First-principles data

MS1 predicts that neutral V_La in intermetallic BaCaLa (#129) (24-atom cell) has a density of states within about 0.4 eV of the Fermi level of 1.396 states/eV per atom. HSE predicts that the (110) surface plane of intermetallic HfAu5Zn4 (#123) (6.6 Å film) has a calculated band gap of 0.00 eV. HSE predicts that BeCdSn2As4 (I-4) has a calculated widest gap near the Fermi level of 0.817 eV and a calculated gap between filled and empty levels of 0.817 eV. HSE03 gives the (11-20) surface plane of alpha-Zr2N2S (5.4 Å film) (remark: doubtful: it includes the strain energy of another functional's geometry) a surface energy of 1.70 J/m². mBEEF gives Bi_Se in a sheet of gallium selenide (GaSe) (1 in 18) (remark: doubtful) a work function of 5.81 eV. HSE gives neutral Li_i in Ga3Al2N2P3 (#119) (50-atom cell) a calculated widest gap near the Fermi level of 0.611 eV and a calculated gap between filled and empty levels of 0.000 eV. r²SCAN predicts that the (100) surface plane of intermetallic Fe2Ni5 (#12) (5.0 Å film) (remark: doubtful: it includes the strain energy of another functional's geometry) has a surface energy of 2.43 J/m². r²SCAN gives the (100) surface plane of intermetallic LaPt2Zn2 (#139) (6.0 Å film) a mean distance to the nearest neighbour of 2.653 Å, a distance between the film's outermost nuclei of 3.984 Å and a shortest distance between two atoms of 2.541 Å. PET-OMAD-S (machine-learned potential) gives Cd_Ge (6-fold site) in aluminum germanide (Al6Ge5) (#167) (1 in 20) a substitution energy of 1.26 eV. PET-MAD-S 1.6 (machine-learned potential) gives the (10-10) surface plane of rubidium gold chloride (Rb2AuCl) (#166) (8.1 Å film) a surface energy of 0.27 J/m². LDA gives the (010) surface plane of In2Al2PSb3 (#8) (10.9 Å film) (remark: doubtful: it includes the strain energy of another functional's geometry) a surface energy of 0.63 J/m². N12 predicts that intermetallic Ir2CoNi (#139) has a density of states within about 0.4 eV of the Fermi level of 1.537 states/eV per atom, a spin polarisation near the Fermi level of -3.51 % and a largest spin moment on one atom of 0.148 μB.